Calculated properties

Calculations on orthorhombic NaAuO₂ in Cmcm with DFT-r2SCAN yield a theoretical density of 7.13 g/cm^3, a decomposition energy ΔE_d (compound minus competing phases) of 51 meV atom⁻¹ and a cohesive energy of 3.40 eV per atom.